Calculated properties

RPBE run on tetragonal RuNiAl2 (space group P4/mmm) (remark: doubtful: it includes the strain energy of another functional's geometry) finished: formation energy = -0.65 eV/atom
GGA-PBE run on hexagonal HfNbC2(11-20) slab (space group P-6m2), thickness t = 9.6 Å finished: density of states within about 0.2 eV of the Fermi level = 0.621 states/eV per atom
rev-vdW-DF2 run on rhombohedral HfNbCN (space group R3m) finished: calculated band gap = 0.00 eV
LDA run on monoclinic WMoSe4 (space group C2/m), atomically thin sheet, thickness 1 layer finished: cleavage energy = 0.30 J/m2